First-principles data

[DFT-PBEsol] Hf4BC3 (Pm-3m), neutral Hf interstitial, periodic cell with 32 atoms: electronic density of states near the Fermi level (within about 0.4 eV) = 0.185 states/eV per atom
[DFT-PBEsol] MnAu2Ag6 (C2/m): shortest nearest-neighbor distance = 2.779 Å
[DFT-PBEsol] RbAlS2 (C2), neutral Rb vacancy, 32-atom simulation cell, with respect to the elemental phases: ΔE_f = 3.76 eV
[PET-OMat-S (machine-learned potential)] ordered In2Al2.5Ga0.5As4Bi (C2): average volume per atom = 27.7 Å³/atom
[r2SCAN+SOC] Ti3Pt (Pm-3n), substitutional Al impurity at the Ti site, on 1 of 24 sublattice sites: electronic density of states near the Fermi level (within about 0.4 eV) = 1.097 states/eV per atom
[MACE-MPA-0 (machine-learned potential)] Fe4Pd5 (I4/mmm): average volume per atom = 14.2 Å³/atom
[DSH] BaTiAs2O8 (C2/m), neutral Ti on the As site, periodic cell with 36 atoms: calculated largest spacing between adjacent energy levels near the Fermi level = 4.421 eV, calculated E_LUMO − E_HOMO = 2.041 eV, total magnetization of the cell = 1 Bohr magnetons, maximum spin magnetic moment on a single atom = 0.735 Bohr magnetons
[DFT-HSE06] LaCuO3 (P21/c), (0 0 1) face, t_film = 12.5 Å: calculated VBM–CBM gap = 2.66 eV
[DFT-HSE06] ScPtPd2 (P4/mmm), neutral Pt on the Pd site, 32-atom simulation cell, with respect to the elemental phases (remark: doubtful: it includes the strain energy of another functional's geometry): ΔE_f = -0.21 eV
[DFT-HSE06] BaTi2AlO6 (Cm), neutral F interstitial, 30-atom cell: calculated largest spacing between adjacent energy levels near the Fermi level = 1.809 eV, calculated E_LUMO − E_HOMO = 1.423 eV, total magnetization of the cell = 2 Bohr magnetons, maximum spin magnetic moment on a single atom = 0.766 Bohr magnetons
[HSE12] La5IrGa2 (Pbam), neutral La vacancy (next to 2 Ir), periodic cell with 32 atoms: electronic density of states near the Fermi level (within about 0.4 eV) = 0.662 states/eV per atom
[DFT-r2SCAN] TiAlV2C4 (C2/m), (0 1 0) face, t_film = 4.4 Å (remark: doubtful: the cells may differ in a second way, such as a distortion that only some of them made, so their differences needn't come from the stated change): electronic density of states near the Fermi level (within about 0.2 eV) = 0.271 states/eV per atom
[DFT-r2SCAN] Hf4RhPd3 (Pm), substitutional Zn impurity at the Pd site (site 2 of 3), on 1 of 12 sublattice sites: electronic density of states near the Fermi level (within about 0.4 eV) = 0.718 states/eV per atom
[DFT-HSE06] Pt3Sb2 (Ibam), (110) surface, 22.3 Å film: electronic density of states near the Fermi level (within about 0.2 eV) = 0.268 states/eV per atom
[HSE03] Ni4AgAl5 (P4/mmm), (1 1 0) face, t_film = 4.1 Å (remark: doubtful): electronic density of states near the Fermi level (within about 0.2 eV) = 0.456 states/eV per atom
[DFT-r2SCAN] Pb4CdS3Se2 (R3m): enthalpy of formation = -0.68 eV per atom